DFT results

compound & symmetry & method & result \\
\hline
NbLiTeO$_6$ & R3 & r2SCAN & calculated density 5.26 g/cc; formation energy ΔE$_{cp}$ relative to the most competing phases -12 meV/atom; cohesive energy 5.03 eV/atom \\
(112) InNi$_6$Si surface & P4/mmm & r2SCAN & surface energy γ 1.75 J/m2 \\